## AgSn3Cl7 (P21)
r2SCAN+rVV10 results
band centre from the valence band top (filled shells, Cl 3p): -2.91 eV